Calculated properties

[HSE06 hybrid DFT] cubic gallium arsenide: calculated smallest valence-to-conduction band gap at the same k-point = 0.915 eV [expt.: band gap = 1.42 eV (298 K, direct)]